Computed values

ωB97M-V/SMD//B3LYP-D4 run on transition state 1 of aqueous W-O bond cleavage in WO2(OH)-OWO2OH, modelling WO3, by HF2⁻ as the attacking anion with NH4⁺ as the cation, 3 further explicit waters, etchant at 1 mol/L, its parts already together, a path on which the metal first binds the new group; at this point: W-F forms and H transfer finished: W-O Wiberg bond order (bond to the leaving group) = 0.82, intrinsic atomic orbital charge on the central W = 2.08 e, intrinsic atomic orbital charge on the leaving O = -0.83 e, W-F Wiberg bond order (forming bond) = 0.05